Calculated properties

RuFeS₄ (P2/m)
functional: SevenNet-l3i5 (machine-learned potential)
remark: without LO-TO splitting
highest optical phonon frequency at Γ: 433 cm⁻¹

YPtBi (F-43m)
functional: r²SCAN
remark: without LO-TO splitting
highest optical phonon frequency at Γ: 162 cm⁻¹

SrSc₂TiO₆ (R32)
functional: rigid-ion Morse (force field)
remark: without LO-TO splitting
highest optical phonon frequency at Γ: 839 cm⁻¹

Ti₂Nb₂CN₃ (Pmmm)
functional: PET-OMAD-S (machine-learned potential)
remark: without LO-TO splitting
highest optical phonon frequency at Γ: 716 cm⁻¹

ScB4As5 (R3m)
functional: PET-OMat-S (machine-learned potential)
remark: without LO-TO splitting
highest optical phonon frequency at Γ: 680 cm⁻¹

CoFeN2 (P-4m2), +2.4% biaxial strain in the (001) plane
functional: PBEsol
remark: without LO-TO splitting
highest optical phonon frequency at Γ: 661 cm⁻¹

HfZr₃O₈ (P-42m)
functional: r2SCAN+D3(BJ)
remark: without LO-TO splitting
highest optical phonon frequency at Γ: 724 cm⁻¹

Li₂TiWO₆ (R3)
functional: PET-OMAD-S (machine-learned potential)
remark: without LO-TO splitting
highest optical phonon frequency at Γ: 897 cm⁻¹